DFT results

At the r²SCAN-D4//ωB97X-D3(BJ) level, the gas-phase ligand exchange NiCl2 + GeH4 → NiHCl + GeH3Cl (remark: not checked against measurements; the saddle lies below the separated products) shows a transition-state enthalpy relative to the separated reactants at 298 K for the triplet pathway of 57.7 kJ/mol.
At the r²SCAN-D4//ωB97X-D3(BJ) level, the formation of MoH(CH2CHCHCH2)2(OH) from Mo(CH2CHCHCH2)2 and H2O by gas-phase oxidative addition (remark: the same calculation in ωB97M-V missed its lab check on activation energies) shows a transition-state enthalpy relative to the separated reactants at 298 K for the triplet pathway of 77.0 kJ/mol.
At the r²SCAN-D4//ωB97X-D3(BJ) level, the protolytic cleavage of a ligand from WBr5 by (CH3)2NNH2 yielding W(CH3N(CH3)NH)Br4 and HBr in the gas phase (remark: the same calculation in ωB97M-V missed its lab check on activation energies; strong spin-orbit coupling is left out) shows a ΔH‡(298 K) relative to separated reactants on the doublet surface of -33.9 kJ/mol.
According to r²SCAN-D4//ωB97X-D3(BJ), the protolytic cleavage of a ligand from RuF5 by CH3CH(CH3)OH yielding Ru(CH3CH(CH3)O)F4 and HF in the gas phase (remark: the same calculation in ωB97M-V missed its lab check on activation energies; the saddle lies below the separated products) has an enthalpy of activation at 298 K relative to the separated reactants on the quartet path of -107.2 kJ/mol.
At the r²SCAN-D4//ωB97X-D3(BJ) level, the gas-phase CH3CH2I oxidative addition to Rh(Me-amd)(CO) (product Rh(Me-amd)(C2H5)I(CO)) (Me-amd: N,N'-dimethylacetamidinate) (remark: the same calculation in ωB97M-V missed its lab check on activation energies; backside and radical paths weren't searched) shows an enthalpy of the singlet transition state relative to the separated reactants at 298 K of -66.5 kJ/mol.
At the r²SCAN-D4//ωB97X-D3(BJ) level, the gas-phase protolysis SiH(N(CH3)2)3 + HCl → SiCl(N(CH3)2)3 + H2 (remark: the same calculation in ωB97M-V missed its lab check on activation energies) shows an enthalpy of the singlet transition state relative to the separated reactants at 298 K of 92.9 kJ/mol.
At the PBE0-D3(BJ)//ωB97X-D3(BJ) level, the gas-phase formation of SiF3OCH2CH3 and HF from SiF4 and CH3CH2OH by protonolysis (remark: the same calculation in ωB97M-V missed its lab check on activation energies) shows an enthalpy of the singlet transition state relative to the separated reactants at 298 K of 66.2 kJ/mol.
According to PBE0-D3(BJ)//ωB97X-D3(BJ), the gas-phase protolysis Pt(CH3)(NH2)(cod) + NH3 → Pt(NH2)2(cod) + CH4 (cod: 1,5-cyclooctadiene) (remark: the same calculation in ωB97M-V missed its lab check on activation energies) has an enthalpy of the singlet transition state relative to the separated reactants at 298 K of 175.8 kJ/mol.